Compound  Space group  Case  Method  Remark  Formation energy [eV]
Ti6ZnBi  Pm-3  neutral Bi antisite on the Zn site, 32-atom cell, from the pure elements  r²SCAN  -  -0.22
CdAl2SnO6  R3  neutral Al antisite on the Sn site, 40-atom cell, from the pure elements  PBEsol  -  -1.27
Pd3Au3Ag  P63/m  neutral Ag antisite on the Pd site, 28-atom cell, from the pure elements  PET-OMat-S (machine-learned potential)  -  -0.08
Ca3Mg3In8  C2/m  neutral Mg antisite on the Ca site (17-fold site), 28-atom cell, from the pure elements  MACE-MPA-0 (machine-learned potential)  -  1.55
InAlAsSb  P3m1  neutral In antisite on the As site, 36-atom cell, from the pure elements  optB88-vdW  doubtful: it includes the strain energy of another functional's geometry  2.33
HfRh6Ga  P4/mmm  neutral Rh vacancy defect (site 1 of 2), 32-atom cell, from the pure elements  r²SCAN+D3(BJ)-ATM  -  2.07
Mg3La3PdAu2  P31m  neutral Au vacancy defect, 54-atom cell, from the pure elements  PBEsol  -  2.24
LaScPd6  P4/mmm  neutral Sc vacancy defect, 32-atom cell, from the pure elements  PET-OMAD-S (machine-learned potential)  -  5.11
RbK5As2  P3m1  neutral Cu at an interstitial site, 24-atom cell, from the pure elements  r²SCAN  -  1.63
V2NiAu  P4/mmm  neutral vanadium antisite on the Au site, 32-atom cell, from the pure elements  LDA  doubtful: it includes the strain energy of another functional's geometry  0.70
Ba6PtAu2P  R3  neutral Au-on-P antisite, 40-atom cell, from the pure elements  HSE06  doubtful: it includes the strain energy of another functional's geometry  0.70
α-Y2NCl3  -  neutral Cl vacancy defect (3-fold site), 24-atom cell, from the pure elements  PET-OMat-S (machine-learned potential)  -  3.81